At the PET-OMat-S (machine-learned potential) level, a 2D slab of Pt2SeS3 shows a highest phonon frequency at q = 0 for the cell used in the calculation of 325.5 cm^-1.
According to PET-MAD-S 1.6 (machine-learned potential), LiCuIn2F8 in C2/m (remark: doubtful) has a highest phonon frequency at q = 0 for the cell used in the calculation of 498.7 cm^-1 and a mixing energy relative to CuInF4 and LiInF4 in the C2/m structure of -3.855 meV/atom.